Computed values

Q: What does r2SCAN meta-GGA give for Al-substituted Ga0.75Sc0.25N in the rocksalt structure (Al cation-site fraction 8.33%) (fully relaxed, single Ga32Sc12Al4N48 SQS) (remark: the same calculation in HSE06 missed its lab check)?
A: The calculated band gap (counting any defect levels) is 2.08 eV.

Q: What does optB86b-vdW give for a 5-layer stack of WS2 in AbA BaB CbC BaB AbA stacking (bottom-up stacking notation, uppercase anions) (remark: not checked against measurements)?
A: The calculated band gap is 1.11 eV.

Q: What does HSE06 on r2SCAN+rVV10 geometries give for rutile-type TiO2 with 1 In on the Ti sublattice and 1 Cl on the O sublattice per 8-formula-unit cell (space group Cm, lowest-energy configuration sampled, fully relaxed at zero pressure) (remark: not checked against measurements)?
A: The calculated band gap is 3.57 eV.

Task: estimate the HSE06 on r2SCAN+rVV10 geometries result for anatase TiO2 with 2 Sc for Ti and 2 Cl for O in 8 formula units (lowest arrangement found, stress-free, space group P1) (remark: not checked against measurements).
Answer: calculated band gap 4.06 eV

Task: estimate the HSE06 hybrid DFT result for Zn-doped tetragonal (P42/nmc) ZrO2 with Zn on 3.12% of cation sites and compensating vacancies on 1.56% of O sites (fully relaxed, single Zr31ZnO63 SQS) (remark: not checked against measurements).
Answer: calculated band gap (counting any defect levels) 5.60 eV

Task: estimate the HSE06 on r2SCAN+rVV10 geometries result for layered hexagonal AlN (layers constrained to be planar) co-doped with 8.33% Zn on the cation sublattice and 8.33% O on the anion sublattice (fully relaxed, single Al44Zn4N44O4 SQS) (remark: this method missed its lab check).
Answer: calculated band gap (counting any defect levels) 4.34 eV

Q: What does HSE06 on r2SCAN+rVV10 geometries give for vacancy-compensated Ba-doped Pca2₁ HfO2, Ba on 3.12% of cation sites and vacancies on 1.56% of O sites (uniform switching with polar-spacer interchange, (001) film, ε_biax = 0%, one quasirandom Hf31BaO63 cell)?
A: The calculated band gap (at the transition state) is 5.43 eV.

Q: What does r2SCAN+rVV10 give for a (110)-stacked superlattice of perovskite-structured SrTiO3 and BaZrO3 (alternating 2 and 2 cation planes, zero stress, space group P2) (remark: not checked against measurements; its symmetry isn't settled)?
A: The calculated band gap is 2.83 eV.